Simulation summary

PBEsol run on BVSi2 (R3m, No. 160), under 2 GPa finished: density of states N(E) averaged over approximately E_F ± 0.2 eV = 0.446 states/eV per atom, ⟨v_F⟩ = 4.686 10⁵ m/s
PBEsol run on PtPdGeSi (Pm, No. 6), -3% axial strain in the [100] direction finished: density of states N(E) averaged over approximately E_F ± 0.2 eV = 0.253 states/eV per atom, ΔE vs. the undeformed cell = 7.390 meV per atom, σ (uniaxial, tension positive) = -5.062 GPa